DFT results

formula	case	functional	remark	result
ligand substitution [Ru(H2O)6]³⁺ + H2P2O7²⁻ → [Ru(H2P2O7)(H2O)5]⁺ + H2O in water	ligand, in any protonation state: pyrophosphate	LC-ωPBE-D3(BJ)/SMD//B3LYP-D4 with no outer waters	the same calculation in ωB97M-V/SMD missed its lab check; the method's mean absolute error on like measurements is 8.8 log units	log10 of the stability constant at 25 °C 20.4
ligand exchange reaction [SnF3(H2O)3]⁺ + F⁻ → [SnF4(H2O)2] + H2O in water	-	ωB97M-V/SMD//B3LYP-D4 with no outer waters	this method missed its lab check; the method's mean absolute error on like measurements is 8.1 log units	log10 of the stability constant at 25 °C 24.4; standard free energy of reaction (ΔG°_r, 25 °C) -139.5 kJ mol⁻¹
the aqueous equilibrium [In(H2O)6]³⁺ + C6H4N3⁻ ⇌ [In(C6H4N3)(H2O)6]²⁺	ligand, in any protonation state: benzotriazole	ωB97M-V/SMD//B3LYP-D4 with no outer waters	this method missed its lab check; the method's mean absolute error on like measurements is 8.1 log units	log10 of the stability constant at 25 °C 9.4; standard free energy of reaction (ΔG°_r, 25 °C) -53.6 kJ mol⁻¹
reaction of aqueous TaF5(H2O)2 with F⁻ to form TaF6⁻ and 2 H2O	-	PBE0-D3(BJ)/SMD//B3LYP-D4 with no outer waters	the same calculation in ωB97M-V/SMD missed its lab check; the method's mean absolute error on like measurements is 8.8 log units	log10 of the stability constant at 25 °C 30.7